At the PET-OMAD-S (machine-learned potential) level, ZrSi5C6 (P3m1) shows a lowest ω_opt(Γ) (< 0 if imaginary) of -80.72 1/cm.
According to SevenNet-l3i5 (machine-learned potential), trigonal YAgSe2 (P3m1) has a lowest ω_opt(Γ) (< 0 if imaginary) of 32.43 1/cm.
According to DFT-PBEsol, trigonal SiGe (P3m1) (+1.5% uniaxial deformation along [0001], cell otherwise fixed) has a lowest ω_opt(Γ) (< 0 if imaginary) of 45.58 1/cm.
According to r2SCAN+rVV10, HfZr3Se8 (P-3m1) (+1.6% biaxial strain in the (0001) plane) has a lowest ω_opt(Γ) (< 0 if imaginary) of 57.43 1/cm.
At the DFT-PBEsol level, MgZnSSe (P3m1) shows a lowest ω_opt(Γ) (< 0 if imaginary) of 55.90 1/cm.
According to DFT-PBEsol, wurtzite MgSe has a lowest ω_opt(Γ) (< 0 if imaginary) of 53.91 1/cm, a ⟨ε∞⟩ of 4.725, a mean long-wavelength refractive index of 2.174 and a birefringence Δn (ne − no) of 0.031. When MgSe (rock salt, Fm-3m) is measured, the refractive index is 2.44 (at 589 nm). When MgSe (rock-salt, Fm-3m) is measured, the electronic permittivity is 5.95.
According to DFT-r2SCAN, WS3 (Pm-3m) (-1.2% biaxial strain in the (111) plane) (remark: doubtful) has a lowest ω_opt(Γ) (< 0 if imaginary) of -55.34 1/cm.
At the GFN1-xTB (tight binding) level, cubic Si5Ge3 (P-43m) shows a lowest ω_opt(Γ) (< 0 if imaginary) of 80.18 1/cm.
At the SevenNet-0 (machine-learned potential) level, trigonal Al2In4PSb5 (P3m1) shows a lowest ω_opt(Γ) (< 0 if imaginary) of 21.30 1/cm.
At the PBE+D3(BJ) level, trigonal ZrSSe (P-3m1) shows a lowest ω_opt(Γ) (< 0 if imaginary) of 30.90 1/cm.
According to AM05, AgCuCl2 (P3m1) has a lowest ω_opt(Γ) (< 0 if imaginary) of 22.03 1/cm.
According to PET-OMat-S (machine-learned potential), cubic AgInRbKCl6 (F-43m) has a lowest ω_opt(Γ) (< 0 if imaginary) of -53.70 1/cm.
At the MACE-MPA-0 (machine-learned potential) level, tetragonal Sn2CaBaO6 (P4/mmm) shows a lowest ω_opt(Γ) (< 0 if imaginary) of -126.6 1/cm.
At the PET-OMAD-S (machine-learned potential) level, rhombohedral Pb4ZnSe4S4 (R3m) shows a lowest ω_opt(Γ) (< 0 if imaginary) of 15.25 1/cm.
At the MACE-MPA-0 (machine-learned potential) level, cubic Al4AsP3 (P-43m) ((111) plane strained biaxially by -0.75%) shows a lowest ω_opt(Γ) (< 0 if imaginary) of 123.6 1/cm.
According to DFT-PBE, GaBSb2 (P-4m2) has a lowest ω_opt(Γ) (< 0 if imaginary) of 70.51 1/cm.